When (NF$_3$)$_2$·HF (C2) is calculated with the Bethe-Salpeter equation for an X-ray absorption spectrum (on r2SCAN's bands), the Bethe–Salpeter N 1s photoabsorption cross section at the lowest-energy peak is 19.52 Mb.